DFT results

freestanding (001)-oriented HfO$_2$ thin film 6 cation layers thick, cut from the ferroelectric orthorhombic Pca2_1 phase, c-axis polarization, per 26 Å² cell: 1 extra F⁻ on the positive side, 1 F in place of O on the negative side by PBEsol on r2SCAN+rVV10 geometries (remark: not checked against measurements) => surface energy σ (mean of both faces, relative to the crystal and free HF and H2O at 0 K) 1.11 J m-2, formation energy relative to bulk monoclinic P21/c and gas-phase HF and H$_2$O at 0 K 362.8 meV per cation, bulk energy of the parent phase with respect to monoclinic P21/c bulk 60.0 meV per cation, vacuum level (VL) offset of the +P face with respect to the −P face -0.93 eV